| crystal | symmetry | system | functional | remark | result |
|---|---|---|---|---|---|
| Al–P oxidation by H2O2(aq) in AlP modeled as the Al(OH)2(H2O)-PH2 cluster | - | explicit solvation by 3 extra waters, 1 molar etchant, oxidation in more than one elementary step | LC-ωPBE-D3(BJ)/SMD//B3LYP-D4 | this method missed its lab check; includes the metal's uptake of water; the metal may hold too few waters | Gibbs free energy of association of the separated reactants into the reactant complex at 25 °C -7.0 kJ/mol; Gibbs free energy of the first transition state (H transfer) relative to the separated reactants at 25 °C 31.4 kJ/mol; Gibbs energy of I1 relative to the free reactants, with the bond whole and no new non-water group on the metal, at 25 °C -24.7 kJ/mol; Gibbs energy at 25 °C of the second transition state, where the aluminum–oxygen bond forms, referenced to infinitely separated reactants -20.5 kJ/mol; Gibbs free energy of the second intermediate (bond intact, new non-water ligand on the metal) relative to the separated reactants at 25 °C -32.6 kJ/mol; Gibbs free energy of TS3 (2 H transfers) relative to the separated reactants at 25 °C -16.5 kJ/mol |
| alpha-quartz SiO2 | P3221 | B on Si's site next to Hf on Si's site, charge 0, spin 1/2, about C1 symmetry, nucleus: B with 4 O at 1.40 to 1.49 Å, part of the defect, 1.48 Å from the atom with the most spin | DD-PBE0 on HSE06 geometries | - | ¹¹B Fermi contact term A_iso -25.3 MHz; ¹¹B anisotropic hyperfine constant b (A∥ = a + 2b) -2.78 MHz; CQ(¹¹B) 1.15 MHz; ∫(ρ↑ − ρ↓) dV over the atom's Voronoi cell -0.019 electrons |